Calculated properties

[r2SCAN + transition-state theory with a kT/h prefactor] model 3 of the (Si2O)≡Si• dangling bond near the Si(001)/SiO2 interface, 0.7 Å into the Si from interface 2, total charge 0, reaction: Si-H + H′2 → Si-H′ + HH′ (remark: one path at one site in one model; the same calculation in HSE06 missed its lab check): log10(k_f/s⁻¹) with zero-point energy correction at 125 °C = -4.7, log10(k_f/s⁻¹) with zero-point energy correction at 400 °C = 2.7
[LAK on r2SCAN geometries] amorphous In-Ga oxide (In:Ga = 2:1), O atom (bonded to 3 In and 1 Ga at 2.09 to 2.27 Å), defect-free, quenched sample 5 (remark: such values missed their lab check; a learned potential made the glass): ¹⁷O NMR quadrupolar coupling parameter C_Q = 2.40 MHz
[r2SCAN with a full core hole] amorphous In-Zn mixed oxide with a molar In-to-Zn ratio of 5:1, O atom (neighbours In at 2.14 Å (which has 6 O), In at 2.21 Å (5 O), In at 2.27 Å (5 O), In at 2.36 Å (5 O); 1.92 Å from the defect) at an O vacancy (charge +2; the missing O was bonded to 2 In and 1 Zn; nearest metals In at 1.9 Å, Zn at 2.0 Å, In at 2.2 Å, In at 3.0 Å and In at 3.2 Å), 1 eV line broadening, absolute energy scale set by the measured peak of ZnO (remark: not checked against measurements; a learned potential made the glass; the structure isn't a minimum in HSE06): O K-edge XANES peak height (absolute cross section, peak 1 of 2) = 1.47 Mb, oxygen K-edge photoabsorption cross section at peak 2 of 2 = 0.68 Mb
[RPBE] In6/Ag(111), lowest-energy structure found, unreacted with the surface (remark: the same calculation in r2SCAN+rVV10 missed its lab check; a larger cell may hold a lower, longer shape): E_b = [n E_adatom/slab − E_cluster/slab − (n − 1) E_slab]/n = 0.25 eV, single-atom removal energy, referenced to an isolated adatom on the surface = 0.41 eV, average energy per atom needed to remove all atoms of the cluster from the surface to vacuum as free atoms = 1.96 eV, dissociation energy into adsorbed 4-atom and 2-atom clusters = 0.66 eV, dissociation energy into adsorbed 3-atom and 3-atom clusters = 0.68 eV
[r2SCAN meta-GGA] an extra Co atom in amorphous Nb2O5, charge 0, mean over cells' lowest sites (remark: not checked against measurements; a learned potential made the glass; charge or spin leaves the guest in some cells): dissolution energy relative to bulk Co = 0.79 eV, solution energy relative to a free cobalt atom = -3.83 eV
[rev-vdW-DF2] C2H5 on the (0001) surface of ruthenium precovered with 4.9 iodine atoms per nm², surface cell area 1.02 nm²: shortest interfacial C–Ru bond, adsorbate C to surface Ru = 2.19 Å, maximum C–H bond distance in the adsorbate = 1.11 Å, intramolecular C–C bond length of the adsorbed species = 1.52 Å
[HISS] substitutional Cl at the O site in amorphous InGaZnO4, O site originally coordinated by Ga (1.83 Å) and two Zn (1.93 and 1.96 Å) (remark: a learned potential made the glass; not checked against measurements; one site in one model; includes a lasting rearrangement of the glass): Fermi level, counted upwards from the conduction band minimum, at which the ion takes two electrons and parts into a neutral O vacancy and a distant ion (charge +1) = 0.99 eV
[r2SCAN+rVV10//rev-vdW-DF2] the reaction SiCl2I2* → SiClI2* + Cl* on Co/Si-terminated CoSi2(110) (remark: not checked against measurements): reaction energy with each species adsorbed separately = -1.30 eV
[RPBE on r2SCAN geometries] Si_Ta in a-Ta50Si20N30, mean across local environments, one per site (remark: not checked against measurements; a learned potential made the glass; some hops end in hardly any well; sites were chosen for an easy hop of the host's atom): migration barrier into a neighboring Ta vacancy = 0.80 eV
[RPBE] Ge dangling bond with three Ge back-bonds in the near-interface region of Ge(001) covered by SiO2, 0.7 Å into the Ge from interface 1, total charge 0, reaction: Ge• + NH3 → Ge-NH2 + H (remark: one path at one site in one model; the released atom ends up bonded, not free; the bonds that change differ from those named; the end differs between HSE06 and r2SCAN; not checked against measurements): final-state energy relative to the isolated neutral dangling bond and gas-phase NH3 = 1.45 eV
[HSE06 hybrid DFT] O at an interstitial site near the interface between (1-100)-oriented 4H-SiC and its SiO2 overlayer, a-SiO2, 4.7 Å from interface 2, bonding 1 O + 1 Si (charge 0) / 2 Si (charge -2) (remark: one site in one model; this method missed its lab check): position of the 0/-1 charge transition level relative to the valence-band maximum of 4H-SiC = 1.39 eV, 0/-1 transition level below the CBM of 4H-SiC = 1.75 eV, 0/-1 CTL referenced to the VBM of amorphous SiO2 = 3.76 eV, energy from the 0/-1 transition level up to the amorphous SiO2 CBM = 3.71 eV, position of the -1/-2 charge transition level relative to the valence-band maximum of 4H-SiC = 1.42 eV, -1/-2 transition level below the CBM of 4H-SiC = 1.72 eV
[r2SCAN+rVV10] (101)-oriented alpha-cristobalite SiO2 with 4.9 Q3 Si-OH surface sites per nm², gain peak (mostly the O-H stretch of weakly hydrogen-bonded OH bonded to Hf and Si) in the infrared difference spectrum (after less before, reacting groups only, field normal to the surface, 20 cm-1 line width) of the step Ta-O-H* + HfCl4 → Ta-O-HfCl3* + HCl (earlier: TaCl5 binds at O-H and loses Cl as HCl, then H2O replaces the grafted group's Cl with OH, releasing HCl (four times)), cell area 1.6 nm² (remark: not checked against measurements; the product may have lower forms): infrared intensity per cell of a single line as high as the gain peak = 62 km/mol